[DFT-r2SCAN] triclinic Pr₂SiO₄(CN₂) in #2: average Bader volume of Pr = 17.1 Å3, average Bader volume of Si = 2.8 Å3, average Bader volume of C = 6.3 Å3, average Bader volume of O = 15.0 Å3, average Bader volume of N = 16.5 Å3
[r2SCAN+rVV10] Rb2NaInBi2 in Ibam: average Bader volume of Rb = 33.4 Å3, average Bader volume of Na = 11.1 Å3, average Bader volume of In = 27.7 Å3, average Bader volume of Bi = 60.7 Å3